{"compound": "ThCr2Si2-type BaRu2As2", "space_group": "I4/mmm", "system": "(101) surface, 11.9 Å film", "method": "DFT (r2SCAN)", "electronic DOS in a window of about ±0.2 eV centered on the Fermi energy [states/eV per atom]": 0.587}
{"compound": "monoclinic ZrO2", "space_group": "P21/c", "system": "(010) surface, 10.4 Å film", "method": "HSE06@PBE", "E_vac − E_VBM [eV]": 4.8}
{"compound": "TiW", "space_group": "P21/m", "system": "(100) surface, 8.2 Å film", "method": "DFT-PBE", "specific surface energy [J/m2]": 2.5}
{"compound": "Sc3AlInN5", "space_group": "Imm2", "method": "DFT-PBEsol", "mean atomic volume [Å³/atom]": 11}
{"compound": "VTiO4", "space_group": "Cmmm", "method": "DFT-PBE", "electronic DOS in a window of about ±0.2 eV centered on the Fermi energy [states/eV per atom]": 0.459, "spin polarization near the Fermi level [%]": 99.82, "max. atomic spin moment m_s [Bohr magnetons]": 1.062}
{"compound": "(100) BaCuNiAs2 surface", "space_group": "I-4m2", "system": "6.3 Å thin film", "method": "DFT (LDA)", "remark": "doubtful: it includes the strain energy of another functional's geometry", "specific surface energy [J/m2]": 1.0}
{"compound": "ZrHfS3Se", "space_group": "P3m1", "system": "As_{Se}, on 1 of 4 sublattice sites", "method": "rev-vdW-DF2", "remark": "doubtful: it includes the strain energy of another functional's geometry", "ΔE_sub [eV]": 2.0}
{"compound": "(100) Sc4AlN5 surface", "space_group": "C2/m", "system": "13.5 Å thin film", "method": "DFT-PBEsol", "E_vac − E_F [eV]": 3.3}
{"compound": "TiTaAlC", "space_group": "P63mc", "system": "neutral Ta-on-Ti antisite, 32-atom cell", "method": "DFT-PBE", "electronic DOS in a window of about ±0.4 eV centered on the Fermi energy [states/eV per atom]": 0.343}
{"compound": "Si6Ge3CSn2", "space_group": "P1", "system": "C_{Ge}⁰ (next to 1 C), vs. pure elements, 36 atoms/cell", "method": "DFT-PBE", "remark": "doubtful: it includes the strain energy of another functional's geometry", "formation energy [eV]": 2.1}
{"compound": "(11-20) Mg2Cd3Te5 surface", "space_group": "R3m", "system": "9.2 Å thin film", "method": "DFT-PBEsol", "specific surface energy [J/m2]": 0.3}
{"compound": "WMo4", "space_group": "C2/m", "method": "DFT-PBE", "lattice constant a [Å]": 13.03, "b [Å]": 4.472, "c lattice constant [Å]": 2.742, "mass density [g/cc]": 11.91, "mean nearest-neighbour distance [Å]": 2.736, "β (conventional cell) [°]": 98.07}